At the PET-OMat-S (machine-learned potential) level, tetragonal Cd2 Hg1 Mg1 S4 (I-42m) (-1% biaxial strain in the (001) plane) shows a volume of 25.4 Å³/atom.
According to DFT-PBEsol, cubic Ge1 Li1 Zn1 (F-43m) has a lowest optical phonon at the zone centre (negative if imaginary) of 108.8 cm⁻¹.
According to DFT-PBEsol, rhombohedral Cl6 Mo1 Na1 (R-3) (+2% uniaxial strain along [0001]) has a volume of 25.0 Å³/atom.
At the DFT-PBEsol level, monoclinic Pb3 S1 Se1 Te2 Zn1 (Pm) (+2.4% uniaxial strain along [001]) shows an energy relative to the unstrained cell of 1.499 meV/atom and a uniaxial stress, positive in tension of 0.678 GPa.